Calculated properties

At the r2SCAN+rVV10 level, the reaction O-Sn(NMe2)3* + H2 → O-SnH(NMe2)2* + HNMe2 (co-reactant's ligand exchange; following O-H* + Sn(NMe2)4 → O-Sn(NMe2)3* + HNMe2; the grafted Sn is bonded to one O of the surface) on low-cristobalite SiO$_2$(101) carrying 4.9 single (Q³) SiOH groups per 100 Å² (A$_{cell}$ = 1.63 nm²) shows a saddle-point distance R(H···N) of the bond formed in the reaction of 1.38 Å, a saddle-point distance R(Sn···H) of the bond formed in the reaction of 2.23 Å, a H-H distance at the transition state (a bond that the reaction breaks) of 0.99 Å, a saddle-point distance R(Sn···N) of the bond broken in the reaction of 2.15 Å and a lower bound on the magnitude of the TS imaginary frequency of 1202 cm-1.